orthorhombic CaSc2O4 in Pnma, #62 was studied in Meep, on r2SCAN with the gap of HSE06, where its wire-grid polarizer extinction ratio at 193 nm equals 7.1 dB and its transmission of the wire grid at 193 nm equals 45 %.

Within an index that was given by hand, FeV2O6 in C2/m (gap: HSE06, wavelength: 193, period: 100, width: 30, height: 150) (remark: with an index that was given by hand) is found to have a wire-grid polarizer extinction ratio at 193 nm of 30.3 dB, a transmission of the wire grid at 193 nm of 28 %, an index of refraction of the film at 193 nm of 2.03 and a film extinction coefficient at 193 nm of 1.44.

tetragonal Ca3Zr2O7 in I4/mmm, #139 was studied in Meep, on r2SCAN with the gap of HSE06, where its wire-grid polarizer extinction ratio at 193 nm equals 16.1 dB and its transmission of the wire grid at 193 nm equals 26 %.

tetragonal Li2PbGeS4 in I-42m, #121 (gap: HSE06, wavelength: 193, period: 100, width: 30, height: 225) was studied in Meep, on r2SCAN+rVV10 with the gap of HSE06, where its wire-grid polarizer extinction ratio at 193 nm equals 53.0 dB and its transmission of the wire grid at 193 nm equals 14 %.

cubic Al5Se8 in F-43m, #216 (gap: HSE06, wavelength: 193, period: 100, width: 30, height: 300) was studied in Meep, on r2SCAN+rVV10, where its wire-grid polarizer extinction ratio at 193 nm equals 53.5 dB and its transmission of the wire grid at 193 nm equals 11 %.